Simulation summary

Task: estimate the PBEsol+D4 result for Rb₆OTe₂ (space group P3̄m1).
Answer: elastic stiffness coefficient c33 28.33 GPa, elastic stiffness coefficient c44 9.25 GPa, isotropic Poisson ratio (VRH) 0.249, isotropic aggregate VP 2.718 km s⁻¹, aggregate shear-wave velocity VS 1.571 km s⁻¹ and elastic Debye temperature θD 158.4 K

Task: estimate the vdW-DF-cx result for Rb₂ZnCl₄ (space group I4/mmm).
Answer: elastic stiffness coefficient c33 53.09 GPa, elastic stiffness coefficient c44 7.13 GPa, isotropic Poisson ratio (VRH) 0.307, isotropic aggregate VP 3.648 km s⁻¹, aggregate shear-wave velocity VS 1.925 km s⁻¹ and elastic Debye temperature θD 212.4 K

Q: What does PBEsol give for TaRu2 (space group P-6m2)?
A: The elastic stiffness coefficient c33 is 513.9 GPa, the elastic stiffness coefficient c44 is 33.31 GPa, the ħω_p (directional average) is 5.718 eV, the ħω_p,ab is 6.498 eV, the Drude plasma energy ħω_p along the c axis is 3.694 eV and the bulk resistivity × MFP, directional mean is 7.909 10⁻¹⁶ Ω m².

Q: What does PBEsol give for MgSc2SnO6 (space group R3)?
A: The elastic stiffness coefficient c33 is 239.5 GPa, the elastic stiffness coefficient c44 is 78.44 GPa, the isotropic Poisson ratio (VRH) is 0.297, the isotropic aggregate VP is 7.519 km s⁻¹, the aggregate shear-wave velocity VS is 4.042 km s⁻¹ and the elastic Debye temperature θD is 596.1 K.

Q: What does PBEsol give for WNi3Cd2 (space group P4/mmm)?
A: The elastic stiffness coefficient c33 is 211.8 GPa, the elastic stiffness coefficient c44 is 94.16 GPa, the isotropic Poisson ratio (VRH) is 0.321, the isotropic aggregate VP is 4.740 km s⁻¹, the aggregate shear-wave velocity VS is 2.432 km s⁻¹ and the elastic Debye temperature θD is 337.6 K.

Task: estimate the PBEsol result for NiCu₃In₂ (space group P3̄m1).
Answer: elastic stiffness coefficient c33 216.3 GPa, elastic stiffness coefficient c44 26.30 GPa, isotropic Poisson ratio (VRH) 0.391, isotropic aggregate VP 4.315 km s⁻¹, aggregate shear-wave velocity VS 1.828 km s⁻¹ and elastic Debye temperature θD 254.5 K

Q: What does HSE06 give for HfNiAs (space group P63/mmc)?
A: The elastic stiffness coefficient c33 is 221.2 GPa, the elastic stiffness coefficient c44 is 91.07 GPa, the isotropic Poisson ratio (VRH) is 0.298, the isotropic aggregate VP is 5.015 km s⁻¹, the aggregate shear-wave velocity VS is 2.688 km s⁻¹ and the elastic Debye temperature θD is 358.1 K.

Q: What does PBEsol give for BeAg₂I₄ (space group I4̄2m)?
A: The elastic stiffness coefficient c33 is 27.20 GPa, the elastic stiffness coefficient c44 is 11.22 GPa, the isotropic Poisson ratio (VRH) is 0.326, the isotropic aggregate VP is 2.289 km s⁻¹, the aggregate shear-wave velocity VS is 1.163 km s⁻¹ and the elastic Debye temperature θD is 120.5 K.

Task: estimate the PBEsol result for Ta₂V₃Ni (space group R3̄m).
Answer: elastic stiffness coefficient c33 391.2 GPa, elastic stiffness coefficient c44 89.20 GPa, isotropic Poisson ratio (VRH) 0.319, isotropic aggregate VP 5.495 km s⁻¹, aggregate shear-wave velocity VS 2.836 km s⁻¹ and elastic Debye temperature θD 391.4 K

As measured, VC0.5 (alloy, orthorhombic, Pbcn) has a Debye temperature of 490 K (calorimetric).
Task: estimate the SOGGA11 result for ε-Fe2N-type V₂C.
Answer: elastic stiffness coefficient c33 402.0 GPa, elastic stiffness coefficient c44 118.0 GPa, isotropic Poisson ratio (VRH) 0.272, isotropic aggregate VP 8.276 km s⁻¹, aggregate shear-wave velocity VS 4.635 km s⁻¹ and elastic Debye temperature θD 682.5 K

Q: What does PBEsol give for BaZn₃Al (space group I4mm)?
A: The elastic stiffness coefficient c33 is 63.89 GPa, the elastic stiffness coefficient c44 is 28.05 GPa, the ħω_p (directional average) is 4.861 eV, the ħω_p,ab is 4.870 eV, the Drude plasma energy ħω_p along the c axis is 4.843 eV and the bulk resistivity × MFP, directional mean is 13.15 10⁻¹⁶ Ω m².

Q: What does PBEsol give for LiTaN2 (space group I-42d)?
A: The elastic stiffness coefficient c33 is 150.9 GPa, the elastic stiffness coefficient c44 is 58.70 GPa, the isotropic Poisson ratio (VRH) is 0.270, the isotropic aggregate VP is 4.453 km s⁻¹, the aggregate shear-wave velocity VS is 2.499 km s⁻¹ and the elastic Debye temperature θD is 352.3 K.